Calculations on monoclinic XeC₂O₄F₂ (C2/m, No. 12) ((100) in-plane biaxial strain of -4.5%) with HSE06+D3(BJ) yield a calculated direct gap Eg,dir of 5.465 eV and an average in-plane stress (tensile positive) of -0.455 GPa.

Calculations on rhombohedral Pb₃Mg₂SSe₄ (R3m, No. 160) with GW (G0W0 from r²SCAN) yield a calculated direct gap Eg,dir of 1.701 eV.